Q: What does r²SCAN+rVV10 give for the reaction Al-O + NH3 → Al-NH2 + H-O of one molecule with one Al-O bond in vitreous HfAl2O5 (for one 1.85 Å Al–O linkage taken as typical, its target Al having 5 bonds to O and its leaving O bridging 3 Al at 100° and 131° to the linkage, computed before adding the molecule) (remark: a learned potential made the glass)?
A: The Bader charge on Al at the site of attack is 2.50 e and the net Bader charge on the departing O is -1.66 e.

Task: estimate the r²SCAN+rVV10 result for the reaction Al-O + H2O → Al-OH + H-O of one molecule with one Al-O bond in vitreous Al2O3 (at one 1.83 Å bond picked for a low transition state and for a low product, with the attacked Al bonded to 5 O, and the leaving O to 3 Al at angles of 118° and 148° to the bond, in the product) (remark: a learned potential made the glass; other bonds change too).
Answer: Bader charge on Al at the site of attack 2.52 e, net Bader charge on the departing O -1.58 e, Bader charge on the O atom of the molecule -1.42 e and Bader charge of the transferred hydrogen 0.66 e

Task: estimate the r²SCAN+rVV10 result for the reaction Al-N + HBr → Al-Br + H-N of one molecule with one Al-N bond in vitreous AlN (at one 1.9 Å bond picked as typical, with the attacked Al bonded to 4 N, and the leaving N to 4 Al at angles of 112°, 116° and 121° to the bond, before the molecule comes) (remark: a learned potential made the glass).
Answer: Bader charge on Al at the site of attack 2.41 e and net Bader charge on the departing N -2.40 e

Q: What does r²SCAN+rVV10 give for the reaction Al-O + H2O → Al-OH + H-O of one molecule with one Al-O bond in amorphous Zr2Al2O7 (at one 1.81 Å bond picked for a low transition state, with the attacked Al bonded to 5 O, and the leaving O to 1 Al and 2 Zr at angles of 101° and 125° to the bond, before the molecule comes) (remark: a learned potential made the glass)?
A: The Bader charge on Al at the site of attack is 2.51 e and the net Bader charge on the departing O is -1.40 e.